Simulation summary

Calculations on Ti3SiO6 (Cmcm) with r²SCAN+U yield a magnetic moment of 0.00 μB per atom.